* Th3InTe2(0 1 0) surface (space group Cmcm, orthorhombic): r²SCAN (remark: on the first side of (010), next to Th) r2SCAN activation energy for CH4 dissociation from the gas phase 1.32 eV, energy barrier for CH4 dissociation from the molecularly adsorbed state (r²SCAN) 1.44 eV, TS energy for CH4 bond scission calculated with the r2SCAN meta-GGA 1.32 eV, final-state energy for CH4 dissociation onto adjacent sites (r2SCAN) 0.42 eV
* Al3GaAs2P2 (space group C2, monoclinic), substitutional Si on the P site (SiP): the study of a defect (r²SCAN, along one configuration coordinate) room-temperature linewidth of the acceptor emission band 0.18 eV